Calculated properties

Q: What does HSE06 hybrid DFT give for Na3La2(BO3)3 in Amm2, No. 38?
A: The computed minimum direct band gap is 5.49 eV and the computed band gap in the presence of spin-orbit coupling is 5.49 eV.

Task: estimate the HSE06 hybrid DFT result for Cs2Rb3KH6 in C2/m.
Answer: computed minimum direct band gap 3.61 eV and computed band gap in the presence of spin-orbit coupling 3.59 eV

Task: estimate the HSE06 hybrid DFT result for Na2IrBr6 in P-31m, No. 162.
Answer: computed minimum direct band gap 0.77 eV

Q: What does HSE06 hybrid DFT give for K2Li2PuO4 in C2/m?
A: The computed minimum direct band gap is 3.61 eV.

Q: What does HSE06 hybrid DFT give for Ca2ZnSnF8 in P2/m?
A: The computed minimum direct band gap is 5.21 eV, the computed band gap in the presence of spin-orbit coupling is 4.44 eV and the computed lowest direct bandgap including spin-orbit interaction is 5.18 eV.

Task: estimate the HSE06 hybrid DFT result for CsHo2Ag3Te5 in Cmcm, No. 63 (remark: 4f levels left out).
Answer: computed minimum direct band gap 1.77 eV, computed band gap in the presence of spin-orbit coupling 1.46 eV and computed lowest direct bandgap including spin-orbit interaction 1.58 eV

Q: What does HSE06 hybrid DFT give for CsNaAgBr3 in P21/m, No. 11?
A: The computed minimum direct band gap is 3.73 eV and the computed band gap in the presence of spin-orbit coupling is 3.64 eV.

Q: What does HSE06 hybrid DFT give for Pb2ZrTiO6 in R3?
A: The computed minimum direct band gap is 3.91 eV, the computed band gap in the presence of spin-orbit coupling is 3.67 eV and the computed lowest direct bandgap including spin-orbit interaction is 3.67 eV.

Q: What does HSE06 hybrid DFT give for CeSi2P6 in Cmc21, No. 36?
A: The computed minimum direct band gap is 1.44 eV.

Task: estimate the HSE06 hybrid DFT result for MgV3O4F4 in Pm.
Answer: computed minimum direct band gap 1.83 eV

Q: What does HSE06 hybrid DFT give for BaLaMnH6 in F-43m, No. 216?
A: The computed minimum direct band gap is 2.06 eV and the computed band gap in the presence of spin-orbit coupling is 1.70 eV.

Task: estimate the HSE06 hybrid DFT result for C4H32N2O20P4Zn in P-1.
Answer: computed minimum direct band gap 7.20 eV and computed band gap in the presence of spin-orbit coupling 7.20 eV

Task: estimate the r2SCAN meta-GGA result for Na2Ca3Al2F14 in I213, No. 199.
Answer: computed minimum direct band gap 8.28 eV

Q: What does HSE06 hybrid DFT give for Sr4CrTaO8 in Cmmm, No. 65?
A: The computed minimum direct band gap is 4.35 eV and the computed band gap in the presence of spin-orbit coupling is 4.28 eV.

Task: estimate the HSE06 hybrid DFT result for ordered Ga0.75Al0.25Se in P63mc, No. 186.
Answer: computed minimum direct band gap 2.09 eV and computed band gap in the presence of spin-orbit coupling 1.81 eV

Task: estimate the HSE06 hybrid DFT result for Ce2PuN4 in Pbam.
Answer: computed minimum direct band gap 1.05 eV

Q: What does HSE06 hybrid DFT give for LiBaPu2Br8 in P2/m?
A: The computed minimum direct band gap is 0.17 eV.

Q: What does HSE06 hybrid DFT give for BaGeS2 in Pmc21, No. 26?
A: The computed minimum direct band gap is 1.65 eV and the computed band gap in the presence of spin-orbit coupling is 1.54 eV.

Q: What does r²SCAN+U give for MgGe4V8O16F8 in P1, No. 1?
A: The computed minimum direct band gap is 0.57 eV.

Q: What does HSE06 hybrid DFT give for SrBiFeTiO6 in R3, No. 146?
A: The computed minimum direct band gap is 3.63 eV and the computed band gap in the presence of spin-orbit coupling is 3.55 eV.

Q: What does HSE06 hybrid DFT give for TaNbO5 in Cc, No. 9?
A: The computed minimum direct band gap is 4.31 eV, the computed band gap in the presence of spin-orbit coupling is 4.31 eV and the computed lowest direct bandgap including spin-orbit interaction is 4.31 eV.

Q: What does HSE06 hybrid DFT give for Fr2VI6 in R-3m, No. 166?
A: The computed minimum direct band gap is 0.86 eV.

Q: What does r²SCAN+U give for Rb2CuNiCl6 in I4/mmm, No. 139?
A: The computed minimum direct band gap is 1.29 eV.

Task: estimate the HSE06 hybrid DFT result for K3Tl2InO6 in C2/m, No. 12.
Answer: computed minimum direct band gap 2.55 eV, computed band gap in the presence of spin-orbit coupling 2.41 eV and computed lowest direct bandgap including spin-orbit interaction 2.52 eV